First-principles data

1. bare W(110), reaction Hf(NMe2)4 → Hf(NMe2)3* + NMe2* (Hf(NMe2)4 = tetrakis(dimethylamido)hafnium) at a full inhibitor layer of p-toluidine (bound by toluidine → C7H8N* + ½ H2; 2.0 per nm²), 1.48 nm² cell: optB88-vdW//r2SCAN+rVV10 (remark: not checked against measurements; an unconfirmed saddle; the inhibitors move aside, over an unknown barrier) transition-state energy (relative to the separated reactants) 1.09 eV, activation barrier (from the adsorbed state) 2.21 eV, shift of the transition-state energy by the inhibitor (inhibited less uninhibited surface, each at its best site) 4.05 eV
2. Si(CH3)3N(CH3)2(ads) on clean Cu(111), undissociated, 1.14 molecules/nm²: r2SCAN+rVV10 deformation energy of the surface 0.15 eV, deformation energy of the adsorbate 0.20 eV, interaction energy of the deformed adsorbate and surface -1.27 eV, nonlocal dispersion term of the adsorption energy -0.62 eV
3. SiMe3Cl adsorbed on bare anatase TiO2(101), coverage 0.86 per nm², intact: RPA+rSE@PBEsol//r2SCAN+rVV10 (remark: not checked against measurements; at best metastable, as a reacted form is lower in r2SCAN+rVV10) adsorption energy (negative if bound) -0.83 eV
4. gas-phase dissociation RhCp(CO)(NMe3)⁺ → Rh(CO)(NMe3) + Cp⁺: ωB97M-V//ωB97X-D3(BJ) (remark: not checked against measurements) dissociation energy at 0 K 5.27 eV
5. nitrogen incorporated in place of oxygen in an amorphous InGaZnO4 network quenched at 270 kelvin per picosecond, on the oxygen site formerly bound to gallium at 1.90 Å, zinc at 1.98 and 2.05 Å and indium at 2.19 Å: HISS (remark: a learned potential made the glass; not checked against measurements, and a related check on crystals missed; one site in one model) reaction energy of filling the O vacancy (negative if favourable) (from ½N2, charge 0 when empty and -1 when filled, Fermi level at the conduction band minimum) -1.01 eV, reaction energy of filling the O vacancy (negative if favourable) (from ½N2, charge +2 when empty and -1 when filled, Fermi level at the conduction band minimum) -0.58 eV
6. Cu2O(100) with 5.6 bridging OH/nm² (model of native copper oxide), reaction BuSH → SBu* + H* (by S-H scission; BuSH = butanethiol), 1.43 nm² of surface per supercell: rev-vdW-DF2//r2SCAN+rVV10 (remark: r2SCAN+rVV10 missed its lab check on barriers) activation barrier (from the adsorbed state) 0.64 eV, transition-state energy (relative to the separated reactants) -0.03 eV
7. charge-compensated Lu-doped HfO2, space group Pbcn (No. 60), 6.25% cation-site doping, 1.56% of O sites vacant, fully relaxed Hf30Lu2O63 supercell, one special quasi-random structure: r2SCAN (remark: not checked against measurements) energy relative to the polar Pca21 phase 47.0 meV per formula unit
8. orthorhombic Pbcn HfO2, on a (011) polar-phase template at +3% epitaxial strain, each phase in its own minimum-energy orientation: r2SCAN (remark: not checked against measurements) energy relative to the polar Pca21 film 2.4 meV per formula unit
9. Si3Ge (P-4m2) with As on 2.08% of the Si sites (7.5×10²⁰ cm⁻³), ordered alloy, periodic array of neutral dopants, site beside 2 Si and 2 Ge, at the undoped r2SCAN lattice, site symmetry mm2: r2SCAN (remark: not checked against measurements; another form is close in energy, and other methods may prefer it) change from spin-orbit coupling in the Fermi level's depth in the band (undoped host with as many electrons in rigid bands) 0.000 eV
10. single gas-phase pair of neutral F and Pb atoms, for the lowest-energy unrestricted determinant found: scalar-relativistic r2SCAN net number of unpaired spins (0.25 Å apart) 3, net number of unpaired spins (0.3 Å apart) 3, net number of unpaired spins (0.4 Å apart) 3, net number of unpaired spins (0.45 Å apart) 3, net number of unpaired spins (0.5 Å apart) 3, net number of unpaired spins (0.6 Å apart) 3
11. atomic C adsorbed on Sc/Si-terminated ScSi(010) (axes c < a < b): RPBE//rev-vdW-DF2 (remark: the same calculation in rev-vdW-DF2 missed its lab check) formation energy (against CH4(g) and H2(g)) 2.67 eV
12. gas-phase dissociation Nb(NtBu)F3 → NbF3 + NtBu: r2SCAN-D4//ωB97X-D3(BJ) (remark: not checked against measurements; a ground state's spin is unsure) bond dissociation energy at 0 K 5.61 eV
13. surface step CH2CCH* + O* → CH2CC* + OH* on the (111) face of molybdenum: harmonic transition-state theory on rev-vdW-DF2 (remark: this method missed its lab check on barriers) log10 of the forward rate constant in s⁻¹ (200 °C, per site at unit coverages) -0.5, log10 of the forward rate constant in s⁻¹ (300 °C, per site at unit coverages) 1.9, log10 of the forward rate constant in s⁻¹ (400 °C, per site at unit coverages) 3.6, log10 of the backward rate constant in s⁻¹ (300 °C, per site at unit coverages) 4.0
14. reaction Al(C2H5)(hfac)* → Al(C2H5)* + hfac* on Al-terminated θ-CuAl2(001), hfac: hexafluoroacetylacetonate: RPBE//rev-vdW-DF2 (remark: no saddle was found on the path) energy of the proposed path's top above the adsorbed reactant 1.15 eV
15. the gas-phase reaction PEt → P + Et: a collision-limit estimate on r2SCAN-D4//PBE0-D3(BJ) (remark: not checked against measurements) log10 of an upper bound on the high-pressure rate constant in s⁻¹ (200 °C) -10.6, log10 of an upper bound on the high-pressure rate constant in s⁻¹ (300 °C) -5.8, log10 of an upper bound on the high-pressure rate constant in s⁻¹ (400 °C) -2.5
16. the reaction SiH2I* → SiHI* + H* on Si-terminated IrSi(011) (axes b < a < c): r2SCAN+rVV10//rev-vdW-DF2 (remark: the same calculation in rev-vdW-DF2 missed its lab check) activation barrier from the adsorbed reactant 0.26 eV
17. gas-phase negative ion formation via e⁻ + H2Se → SeH⁻ + H: r2SCAN-D4//ωB97X-D3(BJ) (remark: not checked against measurements) thermochemical threshold energy at 0 K 1.16 eV
18. Si2Cl6 on clean Ta(110), undissociated, 0.81 molecules/nm²: rev-vdW-DF2 (remark: at best metastable, as a reacted form is lower in r2SCAN+rVV10) shortest bond from adsorbate Cl to surface Ta 2.93 Å
19. In-Ga-Zn oxide (amorphous, 3:1:1 metal atomic ratio), O atom (bonded to 2 In and 1 Ga at 1.87 to 2.17 Å), defect-free quenched configuration #3: LAK on r2SCAN geometries (remark: such values missed their lab check; a learned potential made the glass) quadrupole coupling C_Q of ¹⁷O 4.51 MHz
20. amorphous SiBCN with 8% H (modelled as Si28B24N54C8H10), reaction Si-C + H2O → Si-OH + H-C of one molecule with one Si-C bond, at one 2.01 Å bond picked as typical, with the attacked Si bonded to 2 N and 2 C, and the leaving C to 4 Si at angles of 91°, 115° and 117° to the bond: PBE0-D3(BJ) on r2SCAN+rVV10 geometries (remark: barely checked against measurements; the glass is a bond-switching model; this glass's gap and easiest reactions may be those of defects; probably about 0.2 eV too low, to judge by coupled cluster on molecules) transition-state energy (relative to the free gas and the empty glass) 3.81 eV, activation barrier (from the molecule's lowest state beside the bond) 0.08 eV
21. fluorine-passivated Si(100)-2×1 surface with a single F on every dimer atom, Cl atom (bonded to Si of the surface) of reacted SiHCl3 (split into Cl2FHSi (with F from the slab, with no bond to the surface) and Cl (on Si)), at a coverage of 0.85/nm²: r2SCAN+rVV10 (remark: other products may be lower) bond length Cl-Si (to the surface) 2.05 Å, height above the adsorbate-free surface's top heavy atom 0.4 Å
22. the gas-phase dissociative ionization e⁻ + Hf(CH2Ph)Cl3 → HfCl3⁺ + CH2Ph + 2 e⁻: PBE0-D3(BJ)//ωB97X-D3(BJ) (remark: not checked against measurements) thermochemical threshold energy at 0 K 10.68 eV
23. gaseous PbOCl, name: chlorooxolead: ωB97M-V//ωB97X-D3(BJ) O 2p share of the extra electron's orbital in the relaxed anion 82 %, Cl 3p share of the extra electron's orbital in the relaxed anion 7 %, Pb 6p share of the extra electron's orbital in the relaxed anion 5 %, root-mean-square radius of the extra electron's orbital in the relaxed anion 1.5 Å
24. gas-phase reaction Al(C2H5)2(CH3) → Al(C2H5)(CH2)(CH3) + CH3: a collision-limit estimate on PBE0-D3(BJ) with Lindemann falloff (remark: not checked against measurements) log10 of an upper bound on the rate constant in s⁻¹ (300 °C, in 100 Pa of N2) -11.6
25. SnO2 (P42/mnm) with a substitutional silicon concentration of 1.7×10²¹ cm⁻³ (6.25% of the tin positions), neutral dopants in a periodic supercell, undoped r2SCAN lattice parameters, without SOC: r2SCAN (remark: not checked against measurements) shift on doping of the lowest level into which the valence band edge splits -0.349 eV, spectral weight of the lowest level into which the valence band edge splits 8 %, shift on doping of the second-lowest level into which the valence band edge splits 0.190 eV, spectral weight of the second-lowest level into which the valence band edge splits 87 %
26. regular O site near the interface between amorphous In2O3 and amorphous HfO2 on top of it, 4.2 Å into the amorphous In2O3 from interface 2, total charge +1, reaction: O-H → H on another O, sought towards the channel's middle: HSE06 (remark: one path at one site in one model; an end point may not be fully relaxed; may include a change elsewhere in the stack; not checked against measurements) reverse barrier 0.50 eV
27. surface reaction CH2CHC(CCH)CHC_ads → CHCHC(CCH)CHC_ads + H_ads on single-crystal Ru(10-15): harmonic transition-state theory on optB88-vdW//rev-vdW-DF2 (remark: the same calculation in rev-vdW-DF2 missed its lab check on barriers) log10 of the forward rate constant in s⁻¹ (200 °C) 7.5, log10 of the forward rate constant in s⁻¹ (300 °C) 8.4, log10 of the forward rate constant in s⁻¹ (400 °C) 9.1, log10 of the backward rate constant in s⁻¹ (300 °C, per site at unit coverages) 7.2
28. amorphous InZnO_x (In/Zn = 1/2), Zn atom (neighbours O at 1.92, 1.98 and 2.02 Å; H at 1.60 Å; nearest metal In at 2.85 Å; 1.6 Å from the defect) at interstitial H (charge -1; as H on metal; nearest metals Zn at 1.6 Å, In at 2.3 Å, In at 2.5 Å, Zn at 2.8 Å and In at 3.1 Å): LAK ΔSCF on r2SCAN geometries (remark: not checked against measurements; a learned potential made the glass; the structure isn't a minimum in HSE06; usually not the lowest form at this charge; includes a lasting rearrangement of the glass; without the cell's charged background, about 0.2 eV higher per unit of positive charge) core-level Zn 2p binding-energy shift (relative to its element's mean in the defect-free film) 0.22 eV
29. SiF overlayer on Pt(111), slab area 1.29 × 10⁻¹⁴ cm² per cell: RPBE//rev-vdW-DF2 (remark: the surface itself rearranges) mean formation energy per adsorbate (7.0 per nm², against HF(g), SiH4(g) and H2(g)) -2.63 eV
30. O vacancy near the amorphous Al2O3/β-Ga2O3(-201) interface, 3.1 Å into the β-Ga2O3 from interface 2, at a site bonded to 3 Ga: HSE06 (remark: one site in one model; a metastable level; this method missed its lab check) transition level above valence band of amorphous Al2O3 (+1/0) 2.40 eV, transition level below conduction band of amorphous Al2O3 (+1/0) 3.04 eV
31. the aqueous cleavage of the Si-O bond of SiF3-OSi(CH3)3 (a cluster model of a silylated oxide or low-k film) by F⁻, 3 further explicit waters, etchant at 1 mol/L, associative path: PBE0-D3(BJ)/SMD//B3LYP-D4 (remark: this method missed its lab check) Gibbs energy barrier at 25 °C (largest rise from the reactants or any minimum reached first) 46.0 kJ/mol, log10 of the Eyring rate per bond in s⁻¹ (25 °C, 1 mol/L of etchant) 4.7
32. amorphous GaZnO_x (Ga/Zn = 1/5), Zn atom (bonded to 4 O; 3.62 Å from the defect) at an O vacancy (charge 0; the missing O was bonded to 2 Ga and 1 Zn; nearest metals Ga at 1.4 Å, Ga at 1.6 Å, Zn at 1.7 Å, Zn at 3.3 Å and Zn at 3.4 Å): HSE06 on r2SCAN geometries (remark: such values missed their lab check; a learned potential made the glass) quadrupole coupling C_Q of ⁶⁷Zn 23.4 MHz